Within optB86b-vdW, a neutral native indium interstitial (In_{i}) in GaIn2Te3 (P-3m1) (24-atom cell) is found to have a near-Fermi-level density of states (DOS, window half-width ≈ 0.4 eV) of 0.436 states/eV per atom.
Within PET-MAD-S 1.6 (machine-learned potential), Y12SiGeTe6Se4 (C2/m) is found to have an E_form of -1.7 eV per atom.
The (110) surface of Rh4Al (I4/m) (12.6 Å film) was studied in EV93, where its E_vac − EF equals 4.1 eV.
A neutral aluminum-on-iridium antisite defect (Al_{Ir}) in Al4Ni2IrRu (R-3m) (32-atom cell) was studied in LDA, where its near-Fermi-level density of states (DOS, window half-width ≈ 0.4 eV) equals 0.454 states/eV per atom.
A neutral aluminum-on-lead antisite defect (Al_{Pb}) (site 2 of 2) in Pb2AlNaO6 (R3) (40-atom cell) was studied in HSE06 (remark: doubtful), where its theoretical width of the largest electronic gap close to EF equals 0.894 eV.
Indium substituting for aluminum (In_{Al}) in AlMoW2 (P42/mmc) (1 in 8) was studied in EV93, where its near-Fermi-level density of states (DOS, window half-width ≈ 0.4 eV) equals 0.411 states/eV per atom.
Within r2SCAN, Sc6Se2S3 (C2/m) is found to have a lattice parameter a of 6.401 angstrom, a b lattice parameter of 11.10 angstrom and a lattice parameter c of 6.507 angstrom.
In2Ir2Sr (I4/mmm) was studied in PBEsol (remark: without LO-TO splitting), where its highest Γ-point phonon frequency equals 212 cm⁻¹.
Chlorine substituting for selenium (Cl_{Se}) in Al2MgSe4 (I-42m) (1 in 20) was studied in PBEsol, where its substitution energy E_sub equals 1.0 eV.
The (110) surface of V3Al (P4/mmm) (4.3 Å film) was studied in HSE06, where its near-Fermi-level density of states (DOS, window half-width ≈ 0.2 eV) equals 0.743 states/eV per atom.
Within vdW-DF2, niobium substituting for tungsten (Nb_{W}) in VMo2WTe8 (P-6m2) (1 in 4) (remark: doubtful: the moment doesn't fit the electron count, so bands are partly filled on this k-mesh) is found to have a total magnetization of the cell of 4.191 μB and a maximum local spin moment of 0.964 μB.
Zn2NiSc3(010) surface (Cmmm) (6.9 Å film) was studied in PBEsol, where its theoretical energy band gap equals 0.0 eV.